Formula  Symmetry  Functional  Result
CaLaPt5Ge2  P4/mmm  r2SCAN  occupation n_5d per La atom 2.3; occupied La 5d band center relative to the Fermi level -3.62 eV; occupation n_4f per La atom 0.3; occupied La 4f band center relative to the Fermi level -2.96 eV; occupation n_5d per Pt atom 9.0; occupied Pt 5d band center relative to the Fermi level -3.47 eV
pyrite copper ditelluride  -  r2SCAN  ω_p 3.26 eV; r.m.s. Fermi speed 4.10 ×10⁵ m/s; electrical resistivity times electron MFP 20.3 ×10⁻¹⁶ Ω m²
Ba3Br2F4  I4/mmm  r2SCAN  minimum Ba–F interatomic distance 2.68 Å; minimum Ba–Br interatomic distance 3.38 Å
monoclinic AlInMg₂F₈  C2/m  r2SCAN  Pugh's ratio B/G 1.38; speed of longitudinal sound waves 4.59 km/s; shear sound velocity 2.79 km/s; Debye-averaged speed of sound 3.08 km/s; Debye temperature θ_D 384 K; glass limit of κ_lat 0.99 W/mK
rhombohedral NiCuSeS  R3m  r2SCAN  largest magnetic moment from the spin density integrated over an atomic sphere 0.88 μB
hexagonal In₃Au₂Y₃  P6̄2m  r2SCAN  calculated E_g^SOC 0.00 eV
tetragonal Ga₅Co  I4/mcm  r2SCAN  minimum Co–Ga interatomic distance 2.31 Å; nearest-neighbour spacing d(Ga–Ga) 2.59 Å
monoclinic NpRbCsS₃  C2/c  r2SCAN+rVV10  hole effective mass at 3° from the c axis 2.8 m_e; b-axis hole effective mass 13 m_e; valence-band hole effective mass at an angle of 3° to the reciprocal axis a* 19 m_e
orthorhombic Zn₅Au₅Y₂  Pmmm  r2SCAN  unscreened intraband plasma energy 4.93 eV; lowest principal unscreened plasma frequency 4.14 eV; energy of the lowest plasmon mode 9.80 eV; Q_LSP (−ε′/ε″) at 633 nm 0.98; solar absorptance of an opaque sample 32 %; visible transmittance T_vis at a film thickness of 10 nm 44 %
rhombohedral BiCe₃Na₄S₈  R3̄m  r2SCAN  calculated E_g^SOC 0.59 eV
orthorhombic TaCoSe₄  Pmn2₁  HSE06  calculated lowest direct bandgap 0.11 eV; calculated E_g^SOC 0.00 eV
Cs3BiSb2O6  P-3m1  r2SCAN  r2SCAN E_g w/o SOC 1.80 eV
rhombohedral AlInNa₂F₆  R3  r2SCAN  conduction-band density-of-states effective mass 0.91 m_e; conduction band effective density of states N_c at 300 K 2.2e+19 per cm³; gap to the next-higher conduction band 2.15 eV; hole effective mass 5.8 m_e; m_dh* 18 m_e; valence-band effective DOS at 300 K 2e+21 per cm³
orthorhombic NpKCs₂O₅  Immm  r2SCAN shifted to the HSE06 gap  long-wavelength limit of the optical refractive index n_∞ 1.87; electronic dielectric constant 3.49; refractive index at 589 nm 1.92; double refraction at long wavelengths 0.043; birefringence at 589 nm 0.037; Abbe number 21
monoclinic Zn₆Au₃Rh  P2₁/m  r2SCAN  orbital-resolved DOS at E_F for Rh 4d (eV⁻¹ per Rh atom) 0.44; orbital-resolved DOS at E_F for Au 5d (eV⁻¹ per Au atom) 0.056; orbital-resolved DOS at E_F for Zn 3d (eV⁻¹ per Zn atom) 0.006
Pd2NiGa  Fm-3m  r2SCAN  occupation n_4p per Ga atom 2.2; occupied Ga 4p band center relative to the Fermi level -4.04 eV